First-principles data

Task: estimate the DFT (r2SCAN) result for NaBiCl4 (P-1).
Answer: density 3.88 g cm⁻³, energy relative to the most stable decomposition products 6 meV atom⁻¹ and atomization energy per atom 2.90 eV per atom

Task: estimate the r2SCAN+rVV10 result for K3Na2Hg3 (P6_3/mcm, #193).
Answer: heat of formation -0.17 eV per atom

Q: What does r2SCAN, for one domain at 0 K give for K3NbO4 (Pmn21)?
A: The abs(d_33) is 49.1 pC/N.

Q: What does DFT (r2SCAN) give for PbPoO3 (R3c)?
A: The average volume per atom is 16.4 Å³ per atom.

Task: estimate the DFT (r2SCAN) result for La2Cd3Sn3O12 (P-1, #2).
Answer: density 7.26 g cm⁻³, energy relative to the most stable decomposition products 65 meV atom⁻¹ and atomization energy per atom 4.90 eV per atom

Q: What does r2SCAN, of the electrons alone give for KPb3SbTe5 (C2/m, #12)?
A: The birefringence magnitude is 0.767 and the index of refraction (n) is 4.181.

Q: What does r2SCAN, static, by perturbation theory give for BN (P-6m2)?
A: The powder-averaged static SHG coefficient is 9.55 pm/V and the max. static d_eff (all polarizations parallel) is 13.83 pm/V.

Task: estimate the DFT (r2SCAN) result for BaSi6 (Cmcm, #63).
Answer: heat of formation -0.09 eV per atom

Task: estimate the PBEsol, from the optical spectrum result for Ba3Nb2O7 (I4/mmm) (wavelength: 633, thickness: 200).
Answer: intraband plasma frequency 3.40 eV

Task: estimate the r2SCAN+rVV10 result for KAu2P (P4/nmm, #129).
Answer: density 7.85 g cm⁻³, energy relative to the most stable decomposition products -16 meV atom⁻¹ and atomization energy per atom 3.43 eV per atom

Q: What does r2SCAN+rVV10 give for Cd2Os(CN)6 (P-31m)?
A: The heat of formation is 0.11 eV per atom.

Task: estimate the DFT (r2SCAN) result for Yb (Fm-3m).
Answer: calculated E_g 0.00 eV
In the lab, Yb (Fm-3m) shows a band gap of 0 eV (a metal, no gap).